Computed values

Ag<sub>2</sub>SiTe<sub>4</sub>Zn (I-4) (temperature: 600, bands: hse06, carriers: holes, doping: 19) was studied in strained cells' levels (r2SCAN, without spin-orbit coupling), where its hole deformation potential equals 2.6 eV.
Within strained cells' levels (r2SCAN, without spin-orbit coupling), GeO<sub>4</sub>W (P2<sub>1</sub>3) (temperature: 600, bands: hse06, carriers: holes, doping: 19) is found to have a hole deformation potential of 1.4 eV.
Within strained cells' levels (r2SCAN, without spin-orbit coupling), CuSbTe2 (Pnma) (temperature: 600, bands: hse06, carriers: holes, doping: 19) is found to have a hole deformation potential of 1.5 eV.
BiSb<sub>3</sub>Te<sub>6</sub> (C2/m) was studied in strained cells' levels (r2SCAN, without spin-orbit coupling), where its hole deformation potential equals 5.4 eV.